Relaxed structures from a DFT study of Sc on Au's site at the 1/2⟨110⟩ edge dislocation in Au (Fm-3m)

They can include metastable forms and reference structures, such as a clean host or a free molecule. Learned potentials proposed many of the starting structures, and made any amorphous part.

The defect in the dipole's cell (Au743Sc), relaxed in PBEsol with the first 502 atoms held:
744
Lattice="45.2454 0 0 0.075 28.1256 2.5003 0 0 10.0012" pbc="T T T"
Au 23.876 1.319 0.722
Au 17.816 1.442 0.676
Au 20.855 1.407 0.688
Au 36.059 7.801 0.727
Au 38.954 7.782 0.73
Au 41.85 7.791 0.73
Au 44.748 7.834 0.726
Au 2.397 7.917 0.72
Au 30.279 7.947 0.721
Au 33.164 7.853 0.723
Au 5.265 8.04 0.729
Au 27.429 8.082 0.746
Au 32.926 0.916 0.844
Au 29.917 1.037 0.81
Au 26.898 1.184 0.766
Au 8.085 8.195 0.786
Au 24.631 8.24 0.828
Au 35.927 0.839 0.863
Au 38.932 0.809 0.869
Au 41.935 0.827 0.868
Au 44.934 0.892 0.854
Au 10.857 8.327 0.906
Au 21.872 8.342 0.965
Au 19.122 8.338 1.106
Au 13.607 8.359 1.054
Au 16.362 8.323 1.15
Au 13.216 3.692 1.431
Au 16.287 3.703 1.404
Au 19.368 3.695 1.414
Au 7.133 3.493 1.539
Au 25.469 3.533 1.517
Au 10.166 3.622 1.484
Au 22.427 3.647 1.46
Au 37.453 3.122 1.637
Au 40.42 3.116 1.639
Au 1.121 3.234 1.616
Au 34.482 3.171 1.627
Au 43.388 3.154 1.634
Au 31.498 3.261 1.604
Au 4.117 3.352 1.584
Au 28.494 3.389 1.567
Au 40.397 10.148 1.553
Au 0.866 10.234 1.57
Au 34.683 10.187 1.561
Au 37.539 10.153 1.553
Au 43.256 10.17 1.56
Au 31.834 10.263 1.575
Au 29.002 10.393 1.602
Au 26.188 10.561 1.65
Au 31.97 17.425 1.588
Au 23.378 10.706 1.72
Au 29.161 17.584 1.653
Au 26.344 17.747 1.695
Au 20.657 17.926 1.733
Au 23.508 17.863 1.718
Au 17.758 10.766 1.849
Au 20.563 10.766 1.799
Au 14.734 5.961 2.128
Au 17.836 5.956 2.11
Au 38.998 19.779 2.141
Au 11.62 5.932 2.216
Au 20.948 5.943 2.174
Au 41.756 19.746 2.212
Au 36.24 19.755 2.214
Au 27.104 5.74 2.337
Au 8.536 5.837 2.303
Au 24.056 5.868 2.272
Au 38.944 5.437 2.425
Au 33.065 5.519 2.405
Au 36.009 5.46 2.419
Au 41.877 5.451 2.424
Au 44.818 5.5 2.414
Au 2.53 5.586 2.391
Au 30.101 5.614 2.378
Au 5.511 5.705 2.356
Au 36.143 12.547 2.391
Au 38.978 12.531 2.381
Au 41.815 12.536 2.389
Au 33.307 12.6 2.413
Au 44.653 12.575 2.41
Au 30.476 12.711 2.441
Au 33.491 19.775 2.359
Au 22.379 27.209 2.439
Au 19.377 27.273 2.427
Au 27.656 12.873 2.475
Au 24.837 13.035 2.514
Au 30.725 19.9 2.486
Au 28.402 26.956 2.511
Au 25.385 27.099 2.469
Au 22.01 13.134 2.558
Au 19.182 13.169 2.596
Au 27.915 20.058 2.553
Au 25.055 20.183 2.568
Au 22.166 20.265 2.566
Au 34.444 26.711 2.595
Au 37.478 26.663 2.615
Au 40.525 26.657 2.618
Au 43.558 26.692 2.604
Au 31.423 26.814 2.557
Au 25.387 1.255 3.243
Au 16.292 1.444 3.176
Au 19.338 1.43 3.18
Au 22.366 1.37 3.203
Au 34.611 7.822 3.225
Au 37.507 7.788 3.229
Au 40.402 7.783 3.231
Au 43.299 7.808 3.229
Au 0.952 7.87 3.223
Au 31.719 7.895 3.221
Au 3.836 7.973 3.221
Au 28.848 8.009 3.228
Au 6.682 8.115 3.25
Au 37.576 14.929 3.191
Au 40.396 14.923 3.191
Au 43.222 14.935 3.221
Au 34.75 14.954 3.222
Au 1.189 0.941 3.341
Au 31.423 0.972 3.329
Au 28.408 1.109 3.289
Au 26.023 8.162 3.279
Au 9.475 8.27 3.34
Au 31.921 15.035 3.265
Au 29.1 15.185 3.305
Au 26.282 15.355 3.34
Au 37.429 0.818 3.367
Au 40.434 0.812 3.369
Au 34.427 0.872 3.356
Au 43.435 0.854 3.363
Au 23.248 8.304 3.393
Au 20.619 15.545 3.396
Au 23.454 15.48 3.37
Au 26.699 22.46 3.42
Au 20.78 22.63 3.375
Au 23.728 22.563 3.391
Au 12.233 8.358 3.48
Au 20.498 8.352 3.541
Au 32.772 22.21 3.542
Au 29.707 22.328 3.465
Au 14.983 8.34 3.616
Au 17.743 8.322 3.647
Au 35.89 22.15 3.642
Au 38.996 22.143 3.688
Au 42.1 22.137 3.65
Au 14.748 3.701 3.913
Au 17.829 3.701 3.905
Au 20.9 3.68 3.934
Au 38.993 17.333 3.942
Au 26.984 3.461 4.044
Au 23.95 3.597 3.988
Au 11.689 3.666 3.956
Au 36.191 17.332 3.975
Au 41.794 17.321 3.974
Au 33.377 17.372 4.049
Au 35.969 3.141 4.133
Au 38.937 3.113 4.139
Au 41.903 3.13 4.138
Au 32.992 3.211 4.118
Au 44.876 3.189 4.128
Au 2.616 3.289 4.102
Au 29.999 3.321 4.088
Au 5.622 3.421 4.063
Au 38.968 10.148 4.053
Au 33.257 10.219 4.068
Au 36.11 10.166 4.057
Au 41.827 10.155 4.056
Au 44.685 10.196 4.064
Au 2.288 10.285 4.078
Au 30.415 10.321 4.086
Au 27.593 10.475 4.123
Au 30.565 17.499 4.123
Au 24.784 10.642 4.183
Au 27.755 17.67 4.177
Au 24.928 17.812 4.209
Au 22.084 17.901 4.227
Au 28.315 24.678 4.233
Au 25.305 24.813 4.193
Au 22.317 24.912 4.167
Au 21.971 10.748 4.261
Au 19.159 10.769 4.331
Au 34.391 24.435 4.345
Au 31.345 24.536 4.287
Au 16.359 10.767 4.351
Au 37.457 24.402 4.385
Au 40.539 24.396 4.389
Au 43.604 24.415 4.355
Au 16.286 5.958 4.608
Au 19.389 5.955 4.633
Au 22.508 5.913 4.725
Au 13.179 5.955 4.667
Au 37.617 19.772 4.662
Au 40.378 19.768 4.66
Au 7.017 5.772 4.833
Au 25.588 5.808 4.809
Au 10.07 5.893 4.764
Au 34.866 19.752 4.785
Au 37.477 5.444 4.924
Au 40.41 5.44 4.926
Au 1.049 5.539 4.904
Au 34.539 5.485 4.914
Au 43.346 5.471 4.921
Au 4.016 5.642 4.875
Au 31.586 5.562 4.893
Au 28.608 5.674 4.86
Au 37.561 12.536 4.884
Au 40.396 12.53 4.883
Au 43.234 12.549 4.899
Au 31.89 12.647 4.927
Au 34.725 12.567 4.901
Au 32.112 19.827 4.929
Au 20.878 27.247 4.931
Au 29.065 12.788 4.957
Au 26.247 12.959 4.994
Au 23.424 13.094 5.036
Au 29.327 19.981 5.028
Au 29.913 26.883 5.034
Au 26.892 27.03 4.989
Au 23.88 27.16 4.952
Au 20.595 13.158 5.079
Au 26.49 20.126 5.065
Au 23.612 20.23 5.068
Au 20.719 20.291 5.065
Au 35.959 26.681 5.108
Au 39.002 26.655 5.119
Au 42.045 26.668 5.114
Au 32.934 26.756 5.078
Au 23.876 1.319 5.722
Au 17.816 1.442 5.676
Au 20.855 1.407 5.689
Au 36.059 7.801 5.728
Au 38.954 7.782 5.73
Au 41.85 7.791 5.731
Au 44.748 7.834 5.727
Au 2.397 7.917 5.721
Au 30.279 7.947 5.722
Au 33.164 7.853 5.723
Au 5.265 8.04 5.729
Au 27.429 8.082 5.746
Au 36.164 14.937 5.704
Au 38.986 14.925 5.687
Au 41.808 14.925 5.704
Au 33.335 14.985 5.743
Au 32.926 0.916 5.845
Au 29.917 1.037 5.81
Au 26.898 1.184 5.767
Au 8.085 8.195 5.787
Au 24.631 8.24 5.829
Au 30.51 15.104 5.785
Au 27.692 15.272 5.823
Au 35.927 0.839 5.863
Au 38.932 0.809 5.869
Au 41.935 0.827 5.868
Au 44.934 0.892 5.855
Au 10.857 8.327 5.907
Au 24.869 15.425 5.856
Au 22.037 15.52 5.884
Au 28.197 22.396 5.94
Au 25.21 22.516 5.904
Au 22.252 22.601 5.881
Au 21.872 8.342 5.966
Au 31.232 22.263 5.999
Au 19.122 8.338 6.106
Au 13.607 8.359 6.054
Au 34.329 22.172 6.093
Au 16.362 8.323 6.15
Au 37.445 22.144 6.176
Au 40.547 22.138 6.18
Au 13.216 3.692 6.431
Au 16.287 3.703 6.404
Au 19.368 3.695 6.415
Au 7.133 3.493 6.54
Au 25.469 3.533 6.517
Au 10.166 3.622 6.485
Au 22.427 3.648 6.46
Au 34.785 17.342 6.51
Au 37.594 17.333 6.451
Au 40.392 17.327 6.451
Au 37.453 3.122 6.637
Au 40.42 3.116 6.64
Au 1.121 3.234 6.617
Au 34.482 3.171 6.628
Au 43.388 3.154 6.635
Au 31.498 3.261 6.605
Au 4.117 3.352 6.585
Au 28.494 3.389 6.568
Au 40.397 10.148 6.554
Au 0.866 10.234 6.57
Au 34.683 10.187 6.562
Au 37.539 10.153 6.554
Au 43.256 10.17 6.56
Au 31.834 10.263 6.576
Au 29.002 10.393 6.602
Au 26.188 10.561 6.65
Au 31.97 17.425 6.588
Au 23.378 10.706 6.721
Au 29.161 17.584 6.653
Au 26.344 17.747 6.696
Au 20.657 17.926 6.733
Au 23.508 17.863 6.719
Au 26.807 24.749 6.711
Au 20.829 24.947 6.661
Au 23.809 24.867 6.678
Au 17.758 10.766 6.85
Au 20.563 10.766 6.8
Au 32.866 24.478 6.816
Au 29.828 24.605 6.759
Au 35.921 24.412 6.869
Au 38.999 24.397 6.892
Au 42.075 24.399 6.876
Au 14.734 5.961 7.129
Au 17.836 5.956 7.11
Au 38.998 19.779 7.141
Au 11.62 5.933 7.217
Au 20.948 5.943 7.175
Au 41.756 19.746 7.212
Au 36.24 19.755 7.215
Au 27.104 5.74 7.338
Au 8.536 5.837 7.304
Au 24.056 5.868 7.272
Au 38.944 5.437 7.426
Au 33.065 5.519 7.405
Au 36.009 5.46 7.42
Au 41.877 5.451 7.425
Au 44.818 5.5 7.414
Au 2.53 5.586 7.392
Au 30.101 5.614 7.378
Au 5.511 5.705 7.356
Au 36.143 12.547 7.391
Au 38.978 12.531 7.381
Au 41.815 12.536 7.39
Au 33.307 12.6 7.414
Au 44.653 12.575 7.411
Au 30.476 12.711 7.442
Au 33.491 19.775 7.36
Au 22.379 27.209 7.44
Au 19.377 27.273 7.427
Au 27.656 12.873 7.475
Au 24.837 13.035 7.515
Au 30.725 19.9 7.486
Au 28.402 26.956 7.511
Au 25.385 27.099 7.47
Au 22.01 13.134 7.559
Au 19.182 13.169 7.597
Au 27.915 20.058 7.553
Au 25.055 20.183 7.569
Au 22.166 20.265 7.567
Au 34.444 26.711 7.596
Au 37.478 26.663 7.616
Au 40.525 26.657 7.619
Au 43.558 26.692 7.604
Au 31.423 26.814 7.557
Au 25.387 1.255 8.244
Au 16.292 1.444 8.177
Au 19.338 1.43 8.18
Au 22.366 1.37 8.203
Au 34.611 7.822 8.226
Au 37.507 7.788 8.23
Au 40.402 7.783 8.231
Au 43.299 7.808 8.229
Au 0.952 7.87 8.224
Au 31.719 7.895 8.221
Au 3.836 7.973 8.222
Au 28.848 8.009 8.229
Au 37.576 14.929 8.192
Au 40.396 14.923 8.192
Au 43.222 14.935 8.222
Au 34.75 14.954 8.223
Au 1.189 0.941 8.341
Au 31.423 0.972 8.329
Au 28.408 1.109 8.289
Au 6.682 8.115 8.25
Au 26.023 8.162 8.279
Au 9.475 8.27 8.34
Au 31.921 15.035 8.265
Au 29.1 15.185 8.305
Au 26.282 15.355 8.34
Au 37.429 0.818 8.367
Au 40.434 0.812 8.37
Au 34.427 0.872 8.356
Au 43.435 0.854 8.364
Au 23.248 8.304 8.393
Au 20.619 15.545 8.397
Au 23.454 15.48 8.37
Au 26.699 22.46 8.421
Au 20.78 22.63 8.375
Au 23.728 22.563 8.391
Au 12.233 8.358 8.481
Au 20.498 8.352 8.541
Au 32.772 22.21 8.542
Au 29.707 22.328 8.466
Au 14.983 8.34 8.616
Au 17.743 8.322 8.647
Au 35.89 22.15 8.642
Au 38.996 22.143 8.689
Au 42.1 22.137 8.651
Au 14.749 3.701 8.913
Au 17.829 3.701 8.905
Au 20.9 3.68 8.934
Au 38.993 17.333 8.942
Au 26.984 3.461 9.044
Au 23.95 3.597 8.989
Au 11.689 3.666 8.957
Au 36.191 17.332 8.975
Au 41.794 17.321 8.975
Au 35.969 3.141 9.134
Au 38.937 3.113 9.139
Au 41.903 3.13 9.139
Au 32.992 3.211 9.118
Au 44.876 3.189 9.128
Au 2.616 3.289 9.102
Au 29.999 3.321 9.088
Au 5.622 3.421 9.064
Au 38.968 10.148 9.053
Au 33.257 10.219 9.068
Au 36.11 10.166 9.057
Au 41.827 10.155 9.056
Au 44.685 10.196 9.065
Au 2.288 10.285 9.078
Au 30.415 10.321 9.087
Au 27.593 10.475 9.123
Au 33.377 17.372 9.05
Au 30.565 17.499 9.123
Au 24.784 10.642 9.183
Au 27.755 17.67 9.177
Au 24.928 17.812 9.209
Au 22.084 17.901 9.227
Au 28.315 24.678 9.234
Au 25.305 24.813 9.193
Au 22.317 24.912 9.168
Au 21.971 10.748 9.261
Au 19.159 10.769 9.332
Au 34.391 24.435 9.345
Au 31.345 24.536 9.287
Au 16.359 10.767 9.352
Au 37.457 24.402 9.386
Au 40.539 24.396 9.389
Au 43.604 24.415 9.355
Au 16.286 5.958 9.609
Au 19.389 5.955 9.633
Au 22.508 5.913 9.726
Au 13.179 5.955 9.667
Au 37.617 19.772 9.662
Au 40.378 19.768 9.66
Au 7.017 5.772 9.833
Au 25.588 5.808 9.81
Au 10.07 5.893 9.765
Au 34.866 19.752 9.786
Au 37.477 5.444 9.924
Au 40.41 5.44 9.926
Au 1.049 5.539 9.905
Au 34.539 5.485 9.914
Au 43.346 5.471 9.921
Au 4.016 5.642 9.875
Au 31.586 5.562 9.893
Au 28.608 5.674 9.86
Au 37.561 12.536 9.884
Au 40.396 12.53 9.884
Au 43.234 12.549 9.9
Au 31.89 12.647 9.928
Au 34.725 12.567 9.902
Au 32.112 19.827 9.929
Au 20.878 27.247 9.932
Au 29.065 12.788 9.958
Au 26.247 12.959 9.995
Au 23.424 13.094 10.037
Au 29.327 19.981 10.028
Au 29.913 26.883 10.034
Au 26.892 27.03 9.989
Au 23.88 27.16 9.953
Au 20.595 13.158 10.08
Au 26.49 20.126 10.065
Au 23.612 20.23 10.069
Au 20.719 20.291 10.066
Au 35.959 26.681 10.109
Au 39.002 26.655 10.119
Au 42.045 26.668 10.114
Au 32.934 26.756 10.078
Au 36.164 14.937 10.705
Au 38.986 14.925 10.688
Au 41.808 14.925 10.704
Au 33.335 14.985 10.744
Au 30.51 15.104 10.786
Au 27.692 15.272 10.824
Au 24.869 15.425 10.856
Au 22.037 15.52 10.884
Au 28.197 22.396 10.941
Au 25.21 22.516 10.904
Au 22.252 22.601 10.882
Au 31.232 22.263 10.999
Au 34.329 22.172 11.094
Au 37.445 22.144 11.176
Au 40.547 22.138 11.18
Au 34.785 17.342 11.511
Au 37.594 17.333 11.451
Au 40.392 17.327 11.451
Au 26.807 24.749 11.712
Au 20.829 24.947 11.661
Au 23.809 24.867 11.679
Au 32.866 24.478 11.817
Au 29.828 24.605 11.759
Au 35.921 24.412 11.87
Au 38.999 24.397 11.892
Au 42.075 24.399 11.877
Au 8.725 1.29 0.734
Au 11.74 1.39 0.7
Au 14.774 1.442 0.682
Au 2.687 1.006 0.826
Au 5.707 1.143 0.782
Au 3.705 10.35 1.589
Au 6.524 10.511 1.629
Au 0.769 17.393 1.591
Au 9.333 10.671 1.692
Au 3.581 17.545 1.657
Au 6.393 17.703 1.705
Au 9.231 17.844 1.721
Au 12.087 17.911 1.738
Au 14.941 17.947 1.741
Au 17.801 17.949 1.742
Au 12.147 10.765 1.77
Au 14.959 10.774 1.836
Au 2.243 12.673 2.435
Au 44.505 19.751 2.36
Au 10.372 27.181 2.449
Au 13.379 27.27 2.436
Au 16.372 27.289 2.427
Au 5.064 12.827 2.466
Au 7.881 12.995 2.506
Au 10.706 13.117 2.547
Au 2.022 19.865 2.496
Au 4.341 26.925 2.53
Au 7.366 27.06 2.483
Au 13.536 13.169 2.586
Au 16.36 13.176 2.608
Au 4.828 20.022 2.552
Au 7.698 20.15 2.566
Au 10.573 20.245 2.563
Au 13.484 20.3 2.556
Au 16.378 20.318 2.569
Au 19.271 20.307 2.565
Au 1.331 26.781 2.57
Au 10.233 1.343 3.22
Au 13.253 1.42 3.188
Au 4.198 1.071 3.305
Au 7.216 1.216 3.262
Au 0.808 15.003 3.264
Au 3.633 15.145 3.304
Au 6.45 15.312 3.344
Au 9.273 15.441 3.384
Au 12.105 15.535 3.396
Au 14.944 15.568 3.41
Au 17.782 15.567 3.412
Au 6.051 22.422 3.429
Au 9.02 22.537 3.405
Au 11.973 22.611 3.378
Au 14.914 22.655 3.373
Au 17.844 22.661 3.37
Au 3.036 22.292 3.48
Au 45.215 22.182 3.557
Au 8.648 3.564 4.012
Au 5.117 10.427 4.105
Au 44.608 17.345 4.051
Au 2.176 17.461 4.126
Au 7.928 10.596 4.157
Au 10.74 10.729 4.23
Au 4.986 17.633 4.185
Au 7.81 17.783 4.216
Au 10.654 17.886 4.232
Au 13.511 17.938 4.241
Au 19.229 17.941 4.239
Au 16.37 17.951 4.242
Au 4.435 24.639 4.247
Au 7.445 24.777 4.203
Au 10.436 24.886 4.173
Au 13.409 24.956 4.161
Au 16.376 24.986 4.158
Au 19.343 24.971 4.157
Au 13.555 10.776 4.308
Au 1.405 24.503 4.301
Au 43.131 19.734 4.784
Au 0.826 12.616 4.922
Au 3.654 12.745 4.949
Au 0.637 19.795 4.933
Au 11.872 27.228 4.938
Au 14.87 27.278 4.93
Au 17.875 27.287 4.926
Au 6.472 12.911 4.986
Au 9.292 13.054 5.033
Au 3.421 19.943 5.036
Au 2.841 26.845 5.049
Au 5.86 26.992 5.004
Au 8.871 27.135 4.956
Au 12.121 13.149 5.068
Au 14.949 13.176 5.099
Au 17.771 13.172 5.106
Au 6.243 20.092 5.076
Au 9.133 20.203 5.078
Au 12.045 20.276 5.07
Au 14.927 20.311 5.067
Au 17.825 20.316 5.065
Au 45.068 26.729 5.089
Au 8.725 1.286 5.739
Au 11.741 1.388 5.701
Au 14.77 1.437 5.68
Au 44.638 14.959 5.743
Au 2.692 1.002 5.824
Au 5.707 1.142 5.784
Au 2.22 15.065 5.784
Au 5.039 15.23 5.825
Au 7.858 15.39 5.861
Au 10.691 15.503 5.886
Au 13.528 15.556 5.904
Au 16.365 15.568 5.913
Au 19.2 15.559 5.907
Au 7.541 22.48 5.918
Au 10.499 22.574 5.89
Au 13.442 22.635 5.874
Au 19.311 22.65 5.871
Au 16.377 22.662 5.872
Au 1.514 22.23 6.014
Au 4.552 22.356 5.952
Au 43.658 22.15 6.105
Au 43.2 17.323 6.511
Au 3.704 10.348 6.588
Au 6.524 10.508 6.629
Au 0.77 17.391 6.59
Au 9.333 10.667 6.695
Au 3.578 17.543 6.658
Au 6.394 17.713 6.704
Au 9.229 17.832 6.722
Au 12.082 17.916 6.739
Au 14.943 17.946 6.742
Au 17.8 17.948 6.741
Au 5.947 24.711 6.724
Au 8.943 24.846 6.676
Au 11.919 24.927 6.665
Au 14.89 24.974 6.659
Au 17.86 24.983 6.657
Au 12.147 10.762 6.771
Au 14.961 10.769 6.836
Au 45.13 24.451 6.828
Au 2.926 24.567 6.773
Au 2.241 12.673 7.435
Au 44.504 19.75 7.361
Au 13.368 27.258 7.432
Au 16.371 27.288 7.426
Au 5.06 12.818 7.464
Au 7.881 12.993 7.505
Au 10.707 13.117 7.547
Au 2.022 19.863 7.49
Au 4.352 26.917 7.526
Au 7.369 27.06 7.484
Au 10.371 27.18 7.451
Au 13.542 13.157 7.584
Au 16.361 13.175 7.607
Au 4.826 20.02 7.576
Au 7.696 20.153 7.59
Au 10.573 20.245 7.584
Au 13.484 20.296 7.581
Au 16.378 20.316 7.561
Au 19.271 20.306 7.565
Au 1.333 26.78 7.569
Au 10.233 1.343 8.22
Au 13.253 1.419 8.188
Au 4.198 1.07 8.304
Au 7.216 1.216 8.262
Au 0.808 15.003 8.265
Au 3.629 15.143 8.306
Au 6.442 15.3 8.339
Au 9.273 15.452 8.375
Au 12.115 15.522 8.391
Au 14.947 15.565 8.411
Au 17.782 15.566 8.413
Au 6.04 22.429 8.434
Au 9.023 22.523 8.411
Au 11.978 22.617 8.378
Au 14.911 22.653 8.374
Au 17.845 22.66 8.37
Au 3.04 22.292 8.481
Au 45.215 22.183 8.554
Au 8.648 3.566 9.01
Au 5.117 10.426 9.107
Au 44.609 17.345 9.051
Au 2.176 17.462 9.129
Au 7.928 10.597 9.159
Au 10.739 10.731 9.231
Au 4.986 17.63 9.182
Au 7.813 17.787 9.218
Au 10.65 17.891 9.235
Au 13.51 17.935 9.238
Au 19.228 17.94 9.238
Au 16.371 17.95 9.244
Au 7.449 24.774 9.205
Au 10.433 24.883 9.178
Au 13.408 24.957 9.163
Au 16.376 24.985 9.155
Au 19.343 24.971 9.158
Au 13.555 10.776 9.309
Au 1.405 24.503 9.299
Au 4.435 24.641 9.25
Au 43.123 19.734 9.784
Au 0.826 12.616 9.923
Au 3.654 12.744 9.95
Au 0.625 19.795 9.93
Au 11.87 27.225 9.94
Au 14.871 27.28 9.928
Au 17.875 27.287 9.926
Au 6.472 12.912 9.986
Au 9.292 13.062 10.028
Au 3.398 19.946 10.039
Au 2.84 26.846 10.048
Au 5.861 26.988 10.006
Au 8.871 27.128 9.964
Au 12.121 13.151 10.068
Au 14.95 13.174 10.101
Au 17.771 13.173 10.107
Au 6.266 20.089 10.075
Sc 9.135 20.19 10.076
Au 12.019 20.278 10.071
Au 14.951 20.312 10.067
Au 17.833 20.316 10.065
Au 45.068 26.729 10.089
Au 44.639 14.96 10.743
Au 2.221 15.066 10.787
Au 5.041 15.229 10.823
Au 7.861 15.39 10.859
Au 10.688 15.503 10.885
Au 13.527 15.555 10.902
Au 16.364 15.568 10.916
Au 19.2 15.559 10.907
Au 7.553 22.471 10.909
Au 10.492 22.567 10.889
Au 13.443 22.638 10.878
Au 16.379 22.662 10.87
Au 19.31 22.651 10.873
Au 1.509 22.228 11.012
Au 4.551 22.36 10.957
Au 43.659 22.15 11.106
Au 43.2 17.323 11.511
Au 5.933 24.719 11.73
Au 8.943 24.836 11.687
Au 11.934 24.941 11.673
Au 14.893 24.977 11.659
Au 17.858 24.984 11.657
Au 45.13 24.449 11.829
Au 2.919 24.568 11.773
